DFT results

Calculations on Mg3Sn3Se4Te2 (C2/m, #12) with rMS-RPBEl (remark: doubtful: it includes the strain energy of another functional's geometry) yield an E_f of -0.62 eV per atom.